DFT results

Compound & Symmetry & System & Theory & Remark & Result & observed \\
\hline
CuPdSn & I4/mmm & - & PET-OMat-S (machine-learned potential) & - & volume 17.1 Å³ per atom & - \\
Pb2Sn2SeSTe2 & Pm & -1% biaxial strain in the (001) plane & DFT (PBE) & doubtful: the gap is so narrow that the bands may be inverted & electron effective mass m* 0.17 m0 & - \\
BInNP & P3m1, #156 & at 4 GPa & PBE+D3 & without LO-TO splitting & maximum zone-center phonon frequency (no LO-TO splitting) 941 1/cm & - \\
BeC2Co5Mn2 & P4/mbm, #127 & - & DFT (PBE) & - & magnetic moment per atom 0.92 μB per atom & - \\
zincblende GaN & - & - & DFT (PBEsol) & - & ⟨ε∞⟩ 5.966; mean long-wavelength refractive index 2.443; birefringence (ne − no) 0.000 & electronic permittivity 5.35 (zinc blende, single crystal, 300 K), refractive index 2.3 (sphalerite, 298 K, average between LO phonon and gap (n infinity)) \\
CrMoN2 & P-3m1, #164 & - & SevenNet-l3i5 (machine-learned potential) & - & K0 277 GPa & - \\
HfO6PbSr2 & I4/m, #87 & - & DFT (r2SCAN) & - & computed band gap 2.91 eV & - \\
HfMoO5 & C2/m, #12 & -2.4% uniaxial strain along [100], other dimensions held & DFT (PBEsol) & without LO-TO splitting & maximum zone-center phonon frequency (no LO-TO splitting) 971 1/cm & - \\
eta-Cu2In & P6_3/mmc, #194 & - & revPBE & - & ΔEf 0.10 eV/atom & formation enthalpy -0.0829 eV/atom (η) \\
ordered Sc0.75In0.25N & C2/m, #12 & +2.25% biaxial strain in the (001) plane & PET-OMat-S (machine-learned potential) & - & strain energy per atom 12.66 meV/atom; mean in-plane normal stress in the tension-positive convention 7.208 GPa & - \\
ordered Ti0.5Zr0.5Se2 & - & isolated sheet, on the lattice of HfZrSe4 & DFT (PBEsol) & - & ionization potential 5.46 eV & - \\
Cu6GaSn & Pmm2, #25 & - & PET-OMAD-S (machine-learned potential) & - & volume 12.9 Å³ per atom & - \\